DFT results

1. MoTeSe [Cm]: HSE06 calculated minimum direct band gap 1.56 eV
2. SrCdHf2O6 [#26]: r2SCAN calculated bandgap energy 3.61 eV
3. Li2NiO2 [#71]: r2SCANh formation energy per atom -1.76 eV/atom
4. Ce2MnSe4 [#4]: r2SCAN density ρ 5.57 g/cm^3, atomization energy per atom 4.83 eV/atom
5. BaCr2Te4 [#13]: r2SCAN formation energy per atom -0.88 eV/atom
6. GdB2C [#166]: r2SCAN formation energy per atom -0.54 eV/atom
7. ordered Ge0.5Si0.5O2 [#113]: r2SCAN incompressibility 280 GPa
8. FeCuC [#11]: r2SCAN formation energy per atom 0.05 eV/atom
9. ordered Sn0.5Ge0.5O2 [#60]: r2SCAN+rVV10 atomic volume 10.5 Å3/atom
10. V6Fe12Ga5Ge [#65]: r2SCAN formation energy per atom -0.12 eV/atom
11. ScTaO3S [P4/nmm]: r2SCAN+rVV10 formation energy per atom -2.85 eV/atom
12. Li5RuO4 [#12]: r2SCAN formation energy per atom -1.81 eV/atom